Simulation summary

When a sheet of In2TeS is calculated with DFT-PBEsol (remark: doubtful: it includes the strain energy of another functional's geometry), the E_mix (reference: InTe and InS sheets of the same type) is 11.81 meV per atom.